Calculated properties

Q: What does rev-vdW-DF2 give for monoclinic S4 Sn1 Zr1 (C2/c)?
A: The calculated band gap is 0.48 eV.

Task: estimate the DFT (r2SCAN) result for the rhombohedral Co2 Fe1 Ni1 (11-20) surface (R3m) (6.2 Å thin film).
Answer: calculated band gap 0.00 eV

Q: What does RS-DDH give for monoclinic Lu1 N3 W1 (C2/c)?
A: The calculated band gap is 3.18 eV.

Q: What does DFT (r2SCAN) give for the tetragonal Hf3 P1 (110) surface (I-4) (15.0 Å thin film)?
A: The calculated band gap is 0.00 eV.